Calculated properties

We ran r2SCAN on SrNiGa<sub>3</sub> [Cmcm] and found that its real part ε<sub>1</sub> of the complex permittivity for 633 nm light is -6.6 and its imaginary permittivity ε″ at 633 nm is 17.
When YSc2AlN [P4/mmm] is calculated with r2SCAN, the real part ε<sub>1</sub> of the complex permittivity for 633 nm light is 10 and the imaginary permittivity ε″ at 633 nm is 26.
When BaYbPBr [R3m] is calculated with r2SCAN+rVV10, the real part ε<sub>1</sub> of the complex permittivity for 633 nm light is 6.6 and the imaginary permittivity ε″ at 633 nm is 2.1.
We ran r2SCAN on LaPdAg [Pmma] and found that its real part ε<sub>1</sub> of the complex permittivity for 633 nm light is 0.99 and its imaginary permittivity ε″ at 633 nm is 10.
When Ag6SF5 [C2/m] is calculated with r2SCAN, the real part ε<sub>1</sub> of the complex permittivity for 633 nm light is 3.8 and the imaginary permittivity ε″ at 633 nm is 2.8.
When LaMg<sub>12</sub> [I4/mmm] is calculated with r2SCAN, the real part ε<sub>1</sub> of the complex permittivity for 633 nm light is -24 and the imaginary permittivity ε″ at 633 nm is 18.
We ran r2SCAN on LaRhPN [P4/nmm] and found that its real part ε<sub>1</sub> of the complex permittivity for 633 nm light is 4.7 and its imaginary permittivity ε″ at 633 nm is 7.6.
We ran r2SCAN on Pt<sub>2</sub>In<sub>2</sub>Ga [Immm] and found that its real part ε<sub>1</sub> of the complex permittivity for 633 nm light is -5.6 and its imaginary permittivity ε″ at 633 nm is 14.
We ran r2SCAN on Mg<sub>3</sub>Rh<sub>3</sub>Sn [R-3m] and found that its real part ε<sub>1</sub> of the complex permittivity for 633 nm light is -2.7 and its imaginary permittivity ε″ at 633 nm is 26.
When TaNi<sub>2</sub>Rh [Amm2] is calculated with r2SCAN, the real part ε<sub>1</sub> of the complex permittivity for 633 nm light is 11 and the imaginary permittivity ε″ at 633 nm is 37.
When Ba<sub>2</sub>LaYS<sub>4</sub> [P2/m] is calculated with r2SCAN+rVV10, the real part ε<sub>1</sub> of the complex permittivity for 633 nm light is 0.31 and the imaginary permittivity ε″ at 633 nm is 1.1.
When SrPdZnSi<sub>2</sub> [I-4m2] is calculated with r2SCAN, the real part ε<sub>1</sub> of the complex permittivity for 633 nm light is 3.9 and the imaginary permittivity ε″ at 633 nm is 9.2.